{"compound": "(0001)-oriented β-Si3N4 with surface concentrations of 6.0 × 10¹⁴ NH2/cm² and 6.0 × 10¹⁴ NH/cm²", "system": "surface N atom (bonded to H and Si, and to Si of the adsorbate; donating an H bond to N; level with the adsorbate-free surface's top heavy atom) beside the adsorbed product of the step N-H* + Si2H6 → N-SiH3* + SiH4, at a coverage of 0.67/nm²", "method": "r2SCAN+rVV10", "remark": "the product may have lower forms", "r(N-H) [Å]": 1.02, "r(N-Si) [Å]": 1.73, "N–Si(ads) bond length [Å]": 1.71, "H···N distance of the donated hydrogen bond [Å]": 2.03}
{"compound": "α-cristobalite SiO2(101) with 4.9 single silanols per nm²", "system": "N atom (in C8H20MoN3; bonded to 2 H and Mo; accepting an H bond from O) of the adsorbed product of the step O-Mo(NtBu)2(NMe2)* + NH3 → O-Mo(NtBu)2(NH2)* + HNMe2 (earlier: Mo(NtBu)2(NMe2)2 binds at O-H and loses NMe2 as HNMe2), coverage 0.61 per nm²", "method": "r2SCAN+rVV10", "remark": "the product may have lower forms", "r(N-H) [Å]": 1.01, "r(N-Mo) [Å]": 2.01, "d(H···A) of the H-bond accepted from O [Å]": 1.77, "z coordinate relative to the highest non-hydrogen atom of the slab without adsorbate [Å]": 1.6}